Computed values

| Compound | Symmetry | System | Theory | Remark | Result |
|---|---|---|---|---|---|
| bare α-Al2O3(1-102) | - | ordered monolayer of the sulfonic acid C12H26O3S (R-SO3H → RSO3* + H*, R = dodecyl, H* on a surface anion), 4.11 molecules per nm², 1 per cell | optB88-vdW on rev-vdW-DF2 geometries | not checked against measurements | monolayer formation energy per molecule from the uncoated substrate and the vapor (negative values favorable) -4.82 eV |
| baddeleyite-type HfO$_{2}$ | - | Al–S defect pair (Al$_{\mathrm{Hf}}$–S$_{\mathrm{O}}$), charge 0, spin 1/2, on the O site with 3 Hf at a mean 2.08 Å, about C1 symmetry, nucleus: Hf with 7 O at 2.04 to 2.27 Å, 3.53 Å from the atom with the most spin | DD-PBE0 on HSE06 geometries | this charge is never the stable one | N↑ − N↓ in the atom's Voronoi cell -0.002 electrons |
| ordered Hf$_{0.5}$Zr$_{0.5}$O$_{2}$ | No. 7 | C–W defect pair (C$_{\mathrm{O}}$–W$_{\mathrm{Hf}}$), polar orthorhombic phase, Hf and Zr in alternate (001) planes, charge -1, spin 1/2, on the O site with 1 Hf and 2 Zr at a mean 2.11 Å, about C1 symmetry, nucleus: Zr with 6 O at 2.10 to 2.28 Å and 1 C at 2.15 Å, 3.53 Å from the atom with the most spin | r2SCAN on HSE06 geometries | - | N↑ − N↓ in the atom's Voronoi cell -0.006 electrons |
| chlorine interstitial (Cl_i) in low-density amorphous InGaZnO$_{4}$, density 5.53 g/cc | - | site average | HSE | a learned potential made the glass; not checked against measurements; a lower hop is often missed; one hop doesn't show how mobile it is | minimum migration barrier for a single Cl hop in the -1 charge state 1.00 eV |
| an O vacancy near the interface of amorphous Al2O3 on monolayer MoS2 | - | 5.2 Å into the amorphous Al2O3 from interface 1, at a site bonded to 3 Al | TASK | one site in one model; one charge is only metastable; not converged with the cell's size; a lower structure may be missing; the same calculation in HSE06 missed its lab check | Fermi level at the +2/0 charge-state crossover, relative to the monolayer MoS$_{2}$ VBM 3.18 eV |
| loss of one H atom from adsorbed PH$_{2}$ to the Pt(111) surface, leaving PH* and H* | - | - | RPBE//rev-vdW-DF2 | not checked against measurements | Δ$_{r}$E for separately adsorbed species -0.57 eV |
| amorphous indium-gallium oxide (1:5 In:Ga) | - | Ga atom (bonded to 5 O; 3.91 Å from the defect) at interstitial H (charge +1; as a hydroxyl; nearest metals Ga at 2.3 Å, In at 2.6 Å, Ga at 2.7 Å, In at 2.9 Å and In at 2.9 Å) | r²SCAN | such values missed their lab check; a learned potential made the glass | ⁷¹Ga quadrupole coupling C_Q (eQV_zz/h) 12.8 MHz; EFG asymmetry parameter η 0.61 |
| ZnO | - | Ir atom occupying a Zn lattice site (Ir$_{\mathrm{Zn}}$), total magnetization (μB): 1 for q = +2, 2 for q = +1 | DD-r2SCAN | from an extrapolated curve; such barriers missed their lab check, and real ones can be far lower | electron capture barrier E$_{b}$ (classical, CCD, initial charge state q = +2) 0.05 eV; classical hole trapping barrier from configuration-coordinate potential energy curves, defect charge +1 before capture 0.15 eV |
| the reaction WO2Cl2* + Si* → WO2Cl* + SiCl* on Si-terminated tetragonal WSi2(112) precovered with 12.9 O per nm² | - | 1.24 nm² cell | optB88-vdW//rev-vdW-DF2 | the same calculation in rev-vdW-DF2 missed its lab check on clean surfaces' barriers; the surface itself rearranges; the layer rearranges into a higher form than its reference, and a lower one may exist; an adsorbed state may be short-lived; the barrier may be far too high, as the path may not begin at the reactant's lowest pose; may include a further rebuilding of the surface; only an estimate, as no saddle converged | reverse barrier referenced to the products adsorbed separately 4.31 eV |
| amorphous Si2N2O with 1.7 NH2, 3.4 OH and 3.4 NH per nm² | - | etch step (*N)(*O)2Si(NH2) + HF(g) + HF(g) → (*O)2SiF(NH2) + *NH + HF(g) (HF breaking the Si-N back bond, with a second HF as the proton's relay), at the Si that starts bonded to O at 1.63, O at 1.64, N at 1.71 and N at 1.72 Å, whose 1.72 Å bond breaks, 1.18 nm² cell | r2SCAN+rVV10 | its edge-sharing tetrahedra may be unusually reactive; one patch of a glass that a learned potential made; one site of one small amorphous model; the surface is metastable, as it has a lower form | product Si-F bond length (new bond) 1.62 angstrom; product N-H bond length (new bond) 1.01 angstrom |
| otherwise H-passivated Si(001)-(2×1) surface | - | band of the bend of GeH bonded to three Si (2 modes per cell) at the reacting site before the step Br* + H* → HBr(g) (at neighbouring atoms of two dimers in one row (Ge-Br and Ge-H)), cell area 2.4 nm² | r2SCAN+rVV10 | not checked against measurements | absolute IR intensity A per cell (E-field perpendicular to the surface) 0.1 km/mol |
| adsorbate-free rutile-type GeO$_{2}$(110) | - | ordered monolayer of the carboxylic acid C5H10O2 (R-COOH → RCOO* + H*, R = butyl, H* on a surface anion), 3.74 × 10¹⁴ molecules/cm², 2 per cell | optB88-vdW on rev-vdW-DF2 geometries | not checked against measurements; sensitive to the slab's thickness | monolayer formation energy per molecule from the uncoated substrate and the vapor (negative values favorable) -2.41 eV |
| near-interface Au–H complex (Au on the Si site) in Si$_{4}$O$_{5}$N$_{2}$/Si(001) | - | at a depth of 3.4 Å in the Si from interface 1 | TASK | one site in one model; one charge is only metastable; not checked against measurements | thermodynamic charge-state transition energy (+1/0) from the top of the silicon valence band -0.22 eV; thermodynamic charge-state transition energy (-1/-2) from the top of the silicon valence band 1.09 eV |
| the transition state of the gas-phase abstraction GaF3 + GeH3 → GaF2 + GeH3F | - | doublet path | ωB97X-D3(BJ) | - | d(Ga–F) of the breaking bond 1.92 angstrom; Mayer bond order for the Ga-F bond being cleaved 0.53; bond-forming Ge···F distance 2.04 angstrom; Mayer bond order of the forming Ge-F bond 0.41 |
| monoclinic Ga$_{2}$O$_{3}$ | - | C–Fe defect pair (C$_{\mathrm{O}}$–Fe$_{\mathrm{Ga}}$), charge +1, spin 2, on the Ga site with 6 O at a mean 2.00 Å and the O site with 3 Ga at a mean 1.87 Å, about Cs symmetry, nucleus: O with 2 Ga at 1.84 to 1.95 Å and 1 Fe at 1.93 Å, 1.93 Å from the atom with the most spin, mean of 2 alike | HSE | may be spin-contaminated | ¹⁷O HFC principal value A$_{ii}$ (lowest in magnitude) -12.1 MHz; oxygen-17 hyperfine interaction tensor eigenvalue with the middle absolute value -16.6 MHz; ¹⁷O principal hyperfine coupling constant (largest in magnitude) -20.5 MHz; core-polarization contribution to the ¹⁷O isotropic hyperfine coupling constant 4.11 MHz |
| V$_{2}$AlC | No. 194 | added Sn atom, kick-out configuration on an Al site | r²SCAN | - | Sn magnetic moment 0 μ_B; relaxation volume ΔV$_{rel}$ 21.3 Å3; minimum Sn-V distance 2.72 angstrom; minimum Sn-Al distance 2.94 angstrom |
| the aqueous cleavage of the Si-N bond of Si(OH)3-NHSiH3 (a cluster model of silicon nitride) by OH⁻ | - | 6 further explicit waters, etchant at 1 mol/L, associative path | ωB97M-V/C-PCM//B3LYP-D4 | this method missed its lab check; in ωB97M-V/SMD it lies below a neighboring minimum, so is no barrier from that side | free energy of the third transition state (Si-N bond breaking) with respect to the isolated reactants at 25 °C 19.5 kJ mol⁻¹ |
| NbN | No. 187 | Cl trapped at a vacancy of N, Cl coordinated by 6 Nb and 8 N, vacancy formation energy included, Cl from HCl releasing H$_{2}$, removed N referenced to elemental N | r2SCAN+rVV10 on rescaled r2SCAN geometries | not checked against measurements | solution energy without ZPE correction 5.32 eV; solution energy with zero-point vibrational energy (ZPVE) evaluated at the r2SCAN level 5.35 eV |
| three-step thermal ALD of NiAl on Al/Ni-terminated NiAl(110) (Ni(CH2CHCH2)Cp pulse, then AlCl3, then H2) | - | doses: 10 Pa for 2 s then 100 Pa for 10 s then 100 Pa for 10 s, with 5 s purges | a mean-field microkinetic model on r2SCAN+rVV10//rev-vdW-DF2 (worse than guessing on published processes) | this model missed its lab check; the model has no sink for the precursor's carbon, so any that stays limits growth; self-limited growth, off the film's composition, with solid C favoured; not yet steady | net Ni deposition per ALD cycle at 200 °C 0.39 atoms/nm² |
| gas-phase protolysis TiCpCl3 + N2H4 → Ti(NH2NH)CpCl2 + HCl | - | - | PBE0-D3(BJ)//ωB97X-D3(BJ) | the same calculation in ωB97M-V missed its lab check on activation energies; one step's saddle wasn't found in DFT | H(TS) − ΣH(isolated starting reactants) at 298 K for step 1 of 2 on the singlet path -2.2 kJ mol⁻¹ |
| bilayer of α-In2Se3-type Al2Se3 (fourfold side up) on α-In2Se3-type Al2Se3 (fourfold side down) with its upper layer shifted 5/6 of the cell's long diagonal from AbBcA AbCcA stacking | - | sites lettered from the bottom, anions in capitals, AbBcA BcAaB is at 1/3 | r2SCAN+rVV10 | not checked against measurements | ΔE vs. AbBcA BcAaB stacking 44.16 meV per unit cell; interlayer distance between facing atomic planes 3.637 angstrom |
| vapor-phase abstraction reaction of Ti(CH$_{3}$)Cl$_{3}$ with chlorine atoms producing Ti(CH$_{2}$)Cl$_{3}$ and HCl | - | - | ωB97X-D3(BJ) | - | length of the reacting C–H bond in the first reactant 1.10 angstrom; Mayer bond order of the first reactant's reacting carbon–hydrogen bond 0.91; q$_{Hirshfeld}$(Ti) in the first reactant 0.45 e; q$_{Hirshfeld}$(C) in the first reactant -0.24 e |
| initially adsorbate-free monoclinic ZrO$_{2}$(001) (restructured, HBr uptake of 8.4 molecules nm⁻²) | - | 1.07 nm² surface cell | r2SCAN+rVV10 | a rebuilt layer, which a real surface needn't reach | avg. Bader partial charge prior to modification, surface O binding 1 added H -1.26 e; q_O from Bader analysis, averaged over surface O with 1 bonded added H, after modification -1.31 e; mean interatomic distance, prior to modification, along the O–Zr back bonds that stay intact, for surface O binding 1 added H 2.002 angstrom; mean bond distance from surface O carrying 1 added H to its back-bonded Zr neighbours, intact bonds, after modification 2.143 angstrom |
| bare NiSi(010), in the setting Pnma, whose b is the shortest axis | - | C atom (bonded to 2 H, O and C; one of 4 alike) of intact adsorbed Si(OEt)4, coverage 0.44 per nm² | r2SCAN ΔSCF on r2SCAN+rVV10 geometries | not checked against measurements; the thin slab distorts; the surface is metastable, as it has a lower form | core-level C 1s binding-energy shift (relative to C bonded to 2 H, O and C in gaseous Si(OEt)4, after adding the adsorbate-free surface's work function) 0.08 eV; initial-state part of the C 1s shift (relative to C bonded to 2 H, O and C in gaseous Si(OEt)4, after adding the adsorbate-free surface's work function) 2.01 eV; final-state (screening) part of the C 1s shift (relative to C bonded to 2 H, O and C in gaseous Si(OEt)4, after adding the adsorbate-free surface's work function) -1.93 eV |